Simulation summary

According to CCSD(T)//ωB97X-D3(BJ), gaseous In(allyl)Me2 (name: (allyl)dimethylindium) (remark: not checked against measurements) has an AEA of 0.51 eV and a vertical detachment energy (VDE) of the anion of 1.16 eV.
At the CCSD(T)//ωB97X-D3(BJ) level, gaseous Pd(allyl)2 (name: bis(allyl)palladium) (remark: not checked against measurements; the ion is at best metastable) shows an AEA of -0.11 eV and a vertical detachment energy (VDE) of the anion of 0.65 eV.
At the CCSD(T)//ωB97X-D3(BJ) level, gaseous Ta(O)Me (name: methyloxotantalum) (remark: not checked against measurements; lacks much of the ion's spin-orbit lowering) shows an AEA of 1.34 eV.
At the PBE0-D3(BJ)//ωB97X-D3(BJ) level, gaseous Cr(CO)5(PH3) (name: pentacarbonyl(phosphine)chromium) (remark: not checked against measurements) shows an EA_ad (anion is a loosely bound fragment complex) of 0.81 eV and an anion vertical detachment energy (anion consists of loosely bound fragments) of 2.43 eV.